Calculated properties

## alpha-NaFeO2-type KBiS2, with the lattice vectors of TlBiS2
revPBE results
remark: without LO-TO splitting
highest zone-center phonon: 240 cm⁻¹

## Ga2AsBr [R3m], (0001)-plane biaxial strain: +1%, cell clamped out of plane
r2SCAN results
calculated smallest direct gap: 1.439 eV

## SrPbTiSnO6 [Pmm2], biaxial ε_∥ = +3%, (001) plane
LDA results
remark: doubtful
electron effective mass: 0.73 electron masses

## Hf4ZrO10 [C2/m]
HSE06@PBE results
calculated band gap: 5.60 eV

## L12 TaIr3 [Pm-3m]
PBE results
lowest optical phonon at the zone centre (negative if imaginary): 121.5 cm⁻¹

## Zn4Se2TeS [Amm2]
PBEsol results
energy relative to the I-42m order: 22.13 meV/atom

## In3P2As [Cm], biaxial ε_∥ = -3%, (001) plane
PBEsol results
volume: 25.3 Å³ per atom

## ZrZn3 [Pm-3m]
PBE results
formation energy: -0.26 eV per atom

## TiVGe2Si2 [C2], strained +3.6% in shear between [010] and [100]
r2SCAN results
density of states within about 0.2 eV of the Fermi level: 0.340 states/eV per atom
energy relative to the unstrained cell: 6.458 meV/atom
shear stress: 4.053 GPa

## YCrO3 [Pnma], +2% biaxial strain in the (100) plane
PBE results
remark: not the ground state
hole mass (harmonic mean over directions): 2.559 m_e
largest spin moment on one atom: 2.771 μB
energy relative to the unstrained cell: 7.388 meV/atom
mean in-plane stress, positive in tension: 5.388 GPa
experiment: unstrained YCrO3 (orthorhombic perovskite, Pnma): ordered moment 3 μB (for Cr, neutron diffraction)

## ZrSiO4 [F-43m]
PBE results
electron effective mass: 0.67 electron masses

## TiSi3O8 [Cmmm], on the lattice of SnSi3O8
PBEsol results
calculated smallest direct gap: 1.528 eV